Simulation summary

gaseous Co(SiH3)(CO)3⁻, doublet, rearranged, anion of: tricarbonyl(silyl)cobalt by ωB97X-D3(BJ) => Hirshfeld partial charge on cobalt -0.17 e, Hirshfeld atomic spin population of cobalt 0.75